{"formula": "Zr2Si", "sg": "I4/mmm", "case": "(100) surface, 9.7 Å film", "xc": "mTASK", "work function φ [eV]": 2.87}
{"formula": "CrFe₂GaC", "sg": "P4/mmm", "case": "neutral Ga-on-Fe antisite, 30-atom cell", "xc": "r2SCAN+rVV10", "DOS near EF (about ±0.4 eV) [states/eV per atom]": 0.617, "DOS spin polarization near EF [%]": -28.46, "total spin moment per cell [μB]": 34.15, "largest local spin magnetic moment μ_spin [μB]": 2.227}
{"formula": "Al7P3As4", "sg": "P1", "case": "Sb substituting for As (site 4 of 4), 1 in 8", "xc": "GAM", "energy of substitution [eV]": 0.82}
{"formula": "ordered ZrIn₀.₅Al₀.₅", "sg": "P4/mmm", "xc": "PET-OMAD-S (machine-learned potential)", "ΔHf [eV per atom]": -0.44}
{"formula": "NaBeSb", "sg": "P6₃/mmc", "case": "substitutional Ge impurity at the Sb site, 1 in 8", "xc": "LAK", "remark": "doubtful: the moment doesn't fit the electron count, so bands are partly filled on this k-mesh", "total spin moment per cell [μB]": 0.552, "largest local spin magnetic moment μ_spin [μB]": 0.100}
{"formula": "SrAl₂Te₄ (100)", "sg": "P4/nbm", "case": "12.3 Å film", "xc": "BLYP", "E_vac − E_CBM [eV]": 3.53}
{"formula": "TiPtAg", "sg": "P2/m", "xc": "PBEsol", "volume per atom [Å³ per atom]": 15.7}
{"formula": "copper zinc tin sulfide (Cu₂ZnSnS₄)", "sg": "I-4", "case": "substitutional Ag impurity at the Sn site, 1 in 4", "xc": "PBEsol", "calculated energy of the lowest unoccupied state relative to the highest occupied state [eV]": 0.000}
{"formula": "CsGaO₂", "sg": "C2/m", "xc": "PBEsol", "bulk modulus B [GPa]": 110}
{"formula": "Ti₂As", "sg": "P31m", "case": "neutral vacancy on the Ti sublattice (12-fold site), 54-atom cell, As-rich", "xc": "LDA", "remark": "doubtful: it includes the strain energy of another functional's geometry", "defect formation enthalpy ΔHf [eV]": -0.27}
{"formula": "Sr2MgNiIn6", "sg": "P-3m1", "xc": "PBEsol", "remark": "without LO-TO splitting", "top zone-centre optical mode [cm^-1]": 225}
{"formula": "Sr₂HgAsSb (110)", "sg": "Cmc2₁", "case": "8.8 Å film", "xc": "r²SCAN", "E_vac − E_CBM [eV]": 2.13}